Calculations on SiH3SiH adsorbed on Si-terminated ZrSi2(021) (axes c < a < b) with RPBE//rev-vdW-DF2 (remark: the same calculation in rev-vdW-DF2 missed its lab check; a bond is so stretched that an adsorbate may be little more than its pieces) yield a formation energy referenced to gas-phase SiH4 and H2 of -0.36 eV.
With optB88-vdW//rev-vdW-DF2, we obtain for CH3C adsorbed on Si-terminated tetragonal WSi2(112) (remark: the same calculation in rev-vdW-DF2 missed its lab check) a formation energy referenced to gas-phase CH4 and H2 of 1.32 eV.
With r2SCAN+rVV10//rev-vdW-DF2, we obtain for CH3CH(CH2)NC(CH3)NC(CH2)CH2 on the (111) surface of copper (remark: the same calculation in rev-vdW-DF2 missed its lab check) a formation energy E_f with respect to gaseous CH4, NH3 and H2 of 8.94 eV.
With RPBE//rev-vdW-DF2, we obtain for cyclo[C(C(CH)(CH3))CHCHC(CH3)CHCH] adsorbed on Ru(0001) (remark: the same calculation in rev-vdW-DF2 missed its lab check) a formation energy referenced to gas-phase CH4 and H2 of 10.40 eV.
Calculations on cyclo[C(CH2CH3)(Si)CHCHCHCH] adsorbed on Ni/Si-terminated NiSi(010) (axes b < a < c) with r2SCAN+rVV10//rev-vdW-DF2 (remark: the same calculation in rev-vdW-DF2 missed its lab check) yield a formation energy E_f with respect to gaseous CH4, SiH4 and H2 of 5.77 eV.
Calculations on one N atom replacing one O atom in amorphous In-Ga-Zn oxide (In:Ga:Zn atomic ratio 2:1:1) (oxygen position formerly bound to four indium atoms at 2.10, 2.17, 2.19 and 2.38 Å, Fermi level at the bottom of the conduction band, relative to half a molecule each of N2 and O2) with DD-PBE0 (remark: a learned potential made the glass; not checked against measurements, and a related check on crystals missed; a single hole may be bound too weakly; one site in one model) yield an energy of formation for charge state 0 of 4.69 eV.
Calculations on cyclo-C(CHCH)CHCHCHCH adsorbed on Mo(110) with rev-vdW-DF2 (remark: this method missed its lab check) yield a formation energy referenced to gas-phase CH4 and H2 of 4.80 eV.
With PBEsol on r2SCAN geometries, we obtain for a neutral Mo vacancy (V_Mo) in MoP [P-6m2] (rich limits from the elemental reference phases or the onset of spontaneous vacancy formation, neglecting secondary compound phases) (remark: not checked against measurements) a defect formation energy (Mo-rich) of 2.41 eV and a defect formation energy (P-rich) of 0.88 eV.
With rev-vdW-DF2, we obtain for CH2CHCHC on the (111) surface of rhodium (remark: this method missed its lab check) a formation energy referenced to gas-phase CH4 and H2 of 3.21 eV.
Calculations on CH3CH2C adsorbed on Si-terminated TiSi2(111) (Strukturbericht C54) with r2SCAN+rVV10//rev-vdW-DF2 (remark: the same calculation in rev-vdW-DF2 missed its lab check) yield a formation energy referenced to gas-phase CH4 and H2 of 2.70 eV.
With HSE06 (relaxed in HSE06), we obtain for interstitial O in amorphous In-Ga oxide (In:Ga = 1:2) (at a site where it rests at charge 0 as a peroxide ion, with O bonded to Ga at 1.90 Å, Ga at 1.97 Å, and O bonded to In at 2.15 Å, In at 2.26 Å, Fermi level at the conduction band minimum, against ½O2) (remark: a learned potential made the glass; not checked against measurements, and a related check on crystals missed; one site in one model) an energy of formation for charge state 0 of 1.13 eV, an energy of formation for charge state -1 of 0.16 eV and an energy of formation for charge state -2 of -1.45 eV.
With rev-vdW-DF2, we obtain for N(CH3)2 on Mo/N-terminated β-Mo2N(001) (remark: this method missed its lab check) a formation energy E_f with respect to gaseous CH4, NH3 and H2 of 0.80 eV.
With r2SCAN+rVV10//rev-vdW-DF2, we obtain for Al(CH2CHCH2)(N(CH3)2) adsorbed on Al/Rh-terminated RhAl(110) (remark: the same calculation in rev-vdW-DF2 missed its lab check) a formation energy taking Al(s), CH4(g), NH3(g) and H2(g) as the reference states of 2.75 eV.
With HSE06, we obtain for a Ga vacancy near the interface of Al2O3 on GaN(0001) (6.1 Å into the GaN from interface 1, the Ga face, (0001), of GaN against Al2O3, at a site bonded to 4 N, Fermi level at the VBM of GaN, against α-Ga) (remark: one site in one model; the defect moves or rebonds away from this site; not converged with the cell's size; a hybrid's energy for a metal is a doubtful reference; not checked against measurements) a formation energy for a defect charge of +4 of 4.56 eV, a formation energy for a defect charge of +3 of 4.83 eV and a formation energy for a defect charge of +2 of 5.82 eV.
With DD-PBE0, we obtain for O interstitial in amorphous In2O3 (at a site where it rests at charge 0 as a peroxide ion, with O bonded to In at 2.23 Å, In at 2.31 Å, In at 2.49 Å, and O bonded to In at 2.16 Å, In at 2.43 Å, Fermi level at the conduction band minimum, against ½O2) (remark: a learned potential made the glass; not checked against measurements, and a related check on crystals missed; a single hole may be bound too weakly; one site in one model) an energy of formation for charge state -1 of 0.74 eV.
With HSE06 (relaxed in HSE06), we obtain for the molecular O2 interstitial defect in amorphous GaZnO (Ga/Zn = 1/5) (referenced to O2 gas with the Fermi level at the bottom of the conduction band, in the configuration beside a void that for defect charge 0 is triplet O2, one oxygen atom bonded to no metal and the other to zinc at 2.38 Å) (remark: a learned potential made the glass; not checked against measurements, and a related check on crystals missed; without dispersion; one site in one model) an energy of formation for charge state 0 of 0.57 eV and an energy of formation for charge state -1 of -0.67 eV.
Calculations on SiCl2CH2CHCH2 adsorbed on the Co/Si termination of CoSi2(110) with optB88-vdW//rev-vdW-DF2 (remark: the same calculation in rev-vdW-DF2 missed its lab check) yield a ΔE_form (ref. CH4(g), SiH4(g), HCl(g), H2(g)) of -0.94 eV.
Calculations on atomic Ti adsorbed on Si/Ti-terminated Ti5Si3(0001) with optB88-vdW//rev-vdW-DF2 (remark: the same calculation in rev-vdW-DF2 missed its lab check) yield a formation energy relative to Ti(s) of 0.03 eV.
Calculations on MoF adsorbed on tetragonal MoSi2(110) with mixed Mo/Si termination with optB88-vdW//rev-vdW-DF2 (remark: the same calculation in rev-vdW-DF2 missed its lab check) yield a formation energy referenced to solid Mo and gas-phase HF and H2 of -0.14 eV.
With rev-vdW-DF2, we obtain for Hf(N(CH3)2)2 adsorbed on Si-terminated HfSi(210) (axes b < c < a) (remark: this method missed its lab check) a formation energy taking Hf(s), CH4(g), NH3(g) and H2(g) as the reference states of 1.32 eV.
Calculations on CH3CH2CH2 adsorbed on an aluminum-terminated γ-TiAl(110) slab with r2SCAN+rVV10//rev-vdW-DF2 (remark: the same calculation in rev-vdW-DF2 missed its lab check; the slab's lower magnetic state isn't used) yield a formation energy referenced to gas-phase CH4 and H2 of 2.09 eV.
With r2SCAN+rVV10//rev-vdW-DF2, we obtain for TiH(NH2)Cl adsorbed on the N/Ti termination of TiN(100) (remark: the same calculation in rev-vdW-DF2 missed its lab check) a formation energy taking Ti(s), HCl(g), NH3(g) and H2(g) as the reference states of -3.90 eV.
Calculations on O_i in a-In-Zn-O (In:Zn = 5:1) (site with a peroxide configuration at q = 0, O–Zn and O–In bonds of 1.95 and 2.36 Å on one O and 2.12 and 2.15 Å on the other, respectively, E_F at the CBM, referenced to ½O2) with DD-PBE0 (remark: a learned potential made the glass; not checked against measurements, and a related check on crystals missed; a single hole may be bound too weakly; one site in one model) yield an energy of formation for charge state -1 of 0.59 eV.
Calculations on adsorbed CH3C(CH)CH on ε-TaN(10-11) (N termination) with r2SCAN+rVV10//rev-vdW-DF2 (remark: the same calculation in rev-vdW-DF2 missed its lab check) yield a formation energy referenced to gas-phase CH4 and H2 of 2.59 eV.